First-principles data

Task: estimate the rev-vdW-DF2 result for the band of the O-H stretch of hydrogen-bonded OH bonded to Hf and Si (one mode per cell) at the reacting site before the step O-HfCl3* + MeOH → O-HfCl2(OMe)* + HCl (earlier: HfCl4 binds at O-H and loses Cl as HCl) on low-cristobalite SiO2(101) (single-silanol coverage: 4.9 nm⁻²) (1.6 nm² per periodic cell) (remark: such values missed their lab check in r2SCAN+rVV10).
Answer: harmonic wavenumber 3392 cm⁻¹